At the transition-state theory on rev-vdW-DF2//r2SCAN+rVV10 level, the reaction OH* + H* → O* + H2(g) (elimination from an adsorbed fragment; the group's H leaves with the other site's H) at two neighbouring top atoms (Ga-OH and Ga-H) on otherwise H-covered GaN(0001) (H on three top atoms in four, 1.05 nm² cell) (remark: not checked against measurements; the surface rearranged as it relaxed) shows a log10 of the rate constant of crossing the barrier in s⁻¹ (700 °C) of 5.4, a log10 of the rate constant of crossing the barrier in s⁻¹ (900 °C) of 6.5 and a log10 of the rate constant of crossing the barrier in s⁻¹ (1100 °C) of 7.3.
At the rev-vdW-DF2 level, a 5-layer stack of BN in Ab Bc Cb Ba Ab stacking (stacking notation starts at the bottom, capitals mark anions) (remark: not checked against measurements) shows a mean electrostatic potential at layer 2's atoms minus layer 1's (from the bottom) of 161.0 mV, a mean electrostatic potential at layer 3's atoms minus layer 2's (from the bottom) of 8.1 mV, a mean electrostatic potential at layer 4's atoms minus layer 3's (from the bottom) of 134.9 mV and a mean electrostatic potential at layer 5's atoms minus layer 4's (from the bottom) of -24.2 mV.
At the r2SCAN+rVV10 level, the removal of one surface atom as WO2(g) on W(110) surface carrying 4.7 adsorbed oxygen atoms per nm², with no termination before adsorption (0.85 nm² supercell) (remark: not checked against measurements; an upper bound) shows a removal energy (at the easiest site found, with any ligands taken from the surface) of 10.75 eV.
According to rev-vdW-DF2//r2SCAN+rVV10, the reaction Ru(dmbd)(CO)3 → Ru(CO)3* + dmbd* (Ru(dmbd)(CO)3 = tricarbonyl(2,3-dimethylbutadiene)ruthenium) at a full inhibitor layer of butanal (bound by butanal → C4H7O* + ½ H2; 5.6 per nm²), less one molecule per cell, on bare TiN(100) slab (surface cell area 1.78 nm²) (remark: not checked against measurements; from a constrained structure, not a true saddle; its electronic state is in doubt; the inhibitors move aside, over an unknown barrier) has an activation barrier (from the adsorbed state) of 4.38 eV.
At the DFT-r2SCAN level, an interstitially incorporated N2 molecule in underdense amorphous InGaZnO4 (density 5.24 g cm⁻³) (net charge 0, intact N2 molecule, not metal-bound at either N) (remark: a learned potential made the glass) shows a N-N bond length of 1.093 Å, a highest harmonic wavenumber of the defect's atoms, with the host held of 2417 cm-1 and a mean Bader charge of that N of -0.01 e.
According to LAK on r2SCAN geometries, an O atom (bonded to 3 Ga; 2.51 Å from the defect) at interstitial H (charge +1; as a hydroxyl; nearest metals Ga at 2.4 Å, In at 2.5 Å, Ga at 2.6 Å, In at 2.7 Å and Ga at 2.8 Å) in amorphous In-Ga oxide (In:Ga = 1:2) (remark: such values missed their lab check; a learned potential made the glass) has a quadrupole coupling C_Q of ¹⁷O of 6.15 MHz.
According to PBE0-D3(BJ)//ωB97X-D3(BJ), gas-phase F⁺ formation via e⁻ + CF2=CH → F⁺ + C2HF + 2e⁻ (parent molecule: 2,2-difluorovinyl radical) (remark: not checked against measurements) has a thermochemical threshold energy at 0 K of 20.33 eV.
At the B2GP-PLYP-D3(BJ)//ωB97X-D3(BJ) level, the electron-induced dipolar dissociation of gaseous ClNO into O⁻ and NCl⁺ (remark: not checked against measurements) shows a thermochemical threshold energy at 0 K of 14.67 eV.
At the DFT-PBEsol level, monoclinic (P21/c) Hf0.5Zr0.5O2 with Al on 6.25% of the cation sites and compensating vacancies on 1.56% of the O sites (clamped to the polar phase's (001) plane at -3% biaxial strain, in its own lowest orientation, one quasi-random Hf15Zr15Al2O63 cell) (remark: not checked against measurements) shows a shortest edge of the pseudocubic cell of 4.864 Å, a middle edge of the pseudocubic cell of 5.073 Å and a longest edge of the pseudocubic cell of 5.390 Å.
According to r2SCAN+rVV10, single Co atom on freestanding monolayer 1H-WS2 with a V_W defect (as-landed position, N_sheet = 80 with PBC) has a highest filled level relative to the vacuum (on the atom's side) of -5.42 eV and a lowest empty level relative to the vacuum (on the atom's side) of -5.04 eV.
At the PBE0-D3(BJ)/SMD//B3LYP-D4 level, the aqueous-phase hydrolysis of the Ga-N linkage by water in the Ga(OH)2(H2O)-NHGa(OH)2(H2O) cluster representing GaN (hydrolysis pathway, in pure water, 3 extra water molecules treated explicitly) (remark: this method missed its lab check; the metal has fewer neighbors than in many solids, so may react far more easily than its film; the metal may hold too few waters; ωB97M-V's barriers on metals are below measured ones; forms with a further bridge, which can be much lower, were left out) shows a Gibbs energy barrier at 25 °C (largest rise from the reactants or any minimum reached first) of 66.8 kJ/mol and a log10 of the Eyring rate per bond in s⁻¹ (25 °C, in pure water) of 1.1.
At the optB88-vdW//r2SCAN+rVV10 level, the reaction RuCpEt(CO)2 → Ru(C5H5)Et(CO)* + CO* (RuCpEt(CO)2 = dicarbonyl(cyclopentadienyl)(ethyl)ruthenium) at a full inhibitor layer of bis(dimethylamino)dimethylsilane (bound by SiMe2(NMe2)2 → SiC6H17N2* + ½ H2; 1.9 per nm²) on clean Ru(0001) (surface cell area 1.57 nm²) (remark: not checked against measurements; an unconfirmed saddle; the inhibitors move aside, over an unknown barrier) shows a transition-state energy (relative to the separated reactants) of 0.71 eV, an activation barrier (from the adsorbed state) of 1.48 eV and a shift of the transition-state energy by the inhibitor (inhibited less uninhibited surface, each at its best site) of 3.27 eV.